Calculated properties

formula & functional & remark & result \\
\hline
PbTl/Al$_{2}$O$_{3}$ & DFT (r2SCAN) & a learned potential made the glass; this method failed a lab check: effective work function on HfO₂ & effective workfunction Φ$_{eff}$ 3.887 eV \\
Co$_{3}$Sb/HfO$_{2}$ & DFT (r2SCAN) & a learned potential made the glass; this method failed a lab check: effective work function on HfO₂ & effective workfunction Φ$_{eff}$ 4.643 eV \\
crystalline Mo3TaN4 on amorphous HfO2 with 2 O/nm² between them & DFT (r2SCAN) & a learned potential made the glass; this method failed its lab check & effective workfunction Φ$_{eff}$ 4.224 eV \\
largely disordered AuZn/ZrO$_{2}$, with 4.5 O/nm² at the interface & DFT (r2SCAN) & a learned potential made the glass; this method failed its lab check & effective workfunction Φ$_{eff}$ 4.848 eV \\
largely disordered Ca3Nb on amorphous HfO2 with 7 O/nm² between them & DFT (r2SCAN) & a learned potential made the glass; this method failed its lab check & effective workfunction Φ$_{eff}$ 3.287 eV \\
AuTi/Al$_{2}$O$_{3}$ & DFT (r2SCAN) & a learned potential made the glass; this method failed a lab check: effective work function on HfO₂ & effective workfunction Φ$_{eff}$ 4.049 eV \\
Al$_{3}$W/HfO$_{2}$ & DFT (r2SCAN) & a learned potential made the glass; this method failed a lab check: effective work function on HfO₂ & effective workfunction Φ$_{eff}$ 3.453 eV \\
Zr3W on amorphous Al2O3 & DFT (r2SCAN) & a learned potential made the glass; this method failed a lab check: effective work function on HfO₂ & effective workfunction Φ$_{eff}$ 3.526 eV \\
largely disordered Cd/ZrO$_{2}$, with 4.5 O/nm² at the interface & DFT (r2SCAN) & a learned potential made the glass; this method failed its lab check & effective workfunction Φ$_{eff}$ 4.668 eV \\
crystalline Ta$_{3}$NbN$_{4}$/HfO$_{2}$ & DFT (r2SCAN) & a learned potential made the glass; this method failed its lab check & effective workfunction Φ$_{eff}$ 4.828 eV \\
Zr3Hf on amorphous Al2O3 & DFT (r2SCAN) & a learned potential made the glass; this method failed a lab check: effective work function on HfO₂ & effective workfunction Φ$_{eff}$ 3.727 eV \\
crystalline Ag$_{3}$Ni/HfO$_{2}$ & DFT (r2SCAN) & a learned potential made the glass; this method failed its lab check & effective workfunction Φ$_{eff}$ 4.373 eV \\
Pt$_{3}$V/ZrO$_{2}$ & DFT (r2SCAN) & a learned potential made the glass; this method failed a lab check: effective work function on HfO₂ & effective workfunction Φ$_{eff}$ 4.699 eV \\
Ti3Be on amorphous SiO2 & DFT (r2SCAN) & a learned potential made the glass & effective workfunction Φ$_{eff}$ 3.663 eV; vacuum work function of the separated metal slab 3.463 eV; unrelaxed work of separation 3.306 J m⁻² \\
largely disordered Zr$_{3}$Ni/HfO$_{2}$, with 7 O/nm² at the interface & DFT (r2SCAN) & a learned potential made the glass; this method failed its lab check & effective workfunction Φ$_{eff}$ 3.559 eV \\
crystalline AuNb/ZrO$_{2}$ & DFT (r2SCAN) & a learned potential made the glass; this method failed its lab check & effective workfunction Φ$_{eff}$ 3.774 eV \\
largely disordered Ba/Al$_{2}$O$_{3}$, with 4.5 O/nm² at the interface & DFT (r2SCAN) & a learned potential made the glass; this method failed its lab check & effective workfunction Φ$_{eff}$ 3.049 eV \\
crystalline Nb$_{3}$Re/HfO$_{2}$, with 4.5 O/nm² at the interface & DFT (r2SCAN) & a learned potential made the glass; this method failed its lab check & effective workfunction Φ$_{eff}$ 4.004 eV \\
crystalline PtW on amorphous HfSiO4 with 4.5 O/nm² between them & DFT (r2SCAN) & a learned potential made the glass; this method failed its lab check & effective workfunction Φ$_{eff}$ 5.224 eV \\
NbNi/Al$_{2}$O$_{3}$ & DFT (r2SCAN) & a learned potential made the glass; this method failed a lab check: effective work function on HfO₂ & effective workfunction Φ$_{eff}$ 3.897 eV \\
Ir$_{3}$Fe/ZrO$_{2}$ & DFT (r2SCAN) & a learned potential made the glass; this method failed a lab check: effective work function on HfO₂ & effective workfunction Φ$_{eff}$ 4.738 eV \\
crystalline Mo$_{3}$TaN$_{4}$/HfSiO$_{4}$ & DFT (r2SCAN) & a learned potential made the glass; this method failed its lab check & effective workfunction Φ$_{eff}$ 3.891 eV \\
Hf$_{3}$Nb/HfO$_{2}$ & DFT (r2SCAN) & a learned potential made the glass; this method failed a lab check: effective work function on HfO₂ & effective workfunction Φ$_{eff}$ 3.572 eV \\
crystalline TiZrN$_{2}$/ZrO$_{2}$ & DFT (r2SCAN) & a learned potential made the glass; this method failed its lab check & effective workfunction Φ$_{eff}$ 3.536 eV \\
crystalline Sr/HfO$_{2}$ & DFT (r2SCAN) & a learned potential made the glass; this method failed its lab check & effective workfunction Φ$_{eff}$ 3.190 eV \\
Hf3Ba on amorphous ZrO2 & DFT (r2SCAN) & a learned potential made the glass; this method failed a lab check: effective work function on HfO₂ & effective workfunction Φ$_{eff}$ 3.568 eV \\
Pt$_{3}$Pb/Al$_{2}$O$_{3}$ & DFT (r2SCAN) & a learned potential made the glass; this method failed a lab check: effective work function on HfO₂ & effective workfunction Φ$_{eff}$ 4.713 eV \\
crystalline WN/HfO$_{2}$, with 7 O/nm² at the interface & DFT (r2SCAN) & a learned potential made the glass; this method failed its lab check & effective workfunction Φ$_{eff}$ 5.058 eV \\
crystalline Hf$_{3}$MoN$_{4}$/HfSiO$_{4}$, with 2 O/nm² at the interface & DFT (r2SCAN) & a learned potential made the glass; this method failed its lab check & effective workfunction Φ$_{eff}$ 4.351 eV \\
W/ZrO$_{2}$ & DFT (r2SCAN) & a learned potential made the glass; this method failed a lab check: effective work function on HfO₂ & effective workfunction Φ$_{eff}$ 4.051 eV \\
Sc/Al$_{2}$O$_{3}$ & DFT (r2SCAN) & a learned potential made the glass; this method failed a lab check: effective work function on HfO₂ & effective workfunction Φ$_{eff}$ 3.466 eV \\
Cu$_{3}$Si/HfO$_{2}$ & DFT (r2SCAN) & a learned potential made the glass; this method failed a lab check: effective work function on HfO₂ & effective workfunction Φ$_{eff}$ 4.061 eV \\